First-principles data

compound; system; theory; remark; segregation energy of cerium relative to the middle of the film, negative if favourable [eV per Ce]
a free-standing (101) film of 6 cation layers cut from tetragonal (P42/nmc) ZrO2; indexed on a 3.6 × 3.6 × 5.2 Å cell, bare, doped with 1 Ce for Zr per 45 Å² cell, dopants in the outermost cation layer; r2SCAN on r2SCAN+rVV10 geometries; the same calculation in r2SCAN+rVV10 missed its lab check; -1.005